Calculations on LaRhSb [Pnma] with PBEsol, at 300 K with vibrations yield a mean atomic volume at T = 300 K from the PBEsol functional with lattice vibrations of 22.89 Å³/atom.